Simulation summary

[PET-OMat-S (machine-learned potential)] intermetallic Co2NiAgAl4 (Cmmm): bulk modulus = 144 GPa
[HSE12] Zr3Rh2PdAl3 (P31m), Co substituting for Rh, 1 in 6: density of states within about 0.4 eV of the Fermi level = 0.286 states/eV per atom
[GGA-PBEsol] intermetallic Ni2CuAl5(11-20) surface (R3m), film thickness 5.6 Å (remark: doubtful): density of states within about 0.2 eV of the Fermi level = 0.522 states/eV per atom
[HSE06] Y2Pt3AuAl4 (P-4m2), Ni substituting for Pt (4-fold site), 1 in 12: substitution energy = 1.47 eV
[HISS] palladium(IV) fluoride (PdF4), (100) thin film, around 12 angstroms thick, outermost fluorine swapped out for bromine (remark: doubtful: this k-mesh is coarse for a metal): ionization energy = 9.06 eV
[LDA] intermetallic Mo4Co3 (P6/mmm): formation energy = -0.03 eV/atom
[r²SCAN] intermetallic Ir8Rh(100) surface (I4/mmm), film thickness 16.2 Å: density of states within about 0.2 eV of the Fermi level = 1.150 states/eV per atom
[vdW-DF-cx] GaAl4PAs4 (Cm): calculated widest gap near the Fermi level = 1.361 eV, calculated gap between filled and empty levels = 1.361 eV
[r²SCAN] La4GeSb(001) surface (P21/m), film thickness 8.6 Å: mean distance to the nearest neighbour = 3.133 Å, distance between the film's outermost nuclei = 7.310 Å, shortest distance between two atoms = 3.087 Å
[GGA-PBEsol] BaRh2GaAs (I4mm), P substituting for As, 1 in 5: substitution energy = -0.58 eV
[r²SCAN] strontium iridium palladium oxide (Sr2IrPdO6) (P-1): lattice constant a = 5.055 Å, lattice constant b = 5.389 Å, lattice constant c = 5.926 Å
[HISS] intermetallic ZrAgAl, (100) thin film, around 11 angstroms thick, outermost silver swapped out for palladium: density of states within about 0.2 eV of the Fermi level = 0.495 states/eV per atom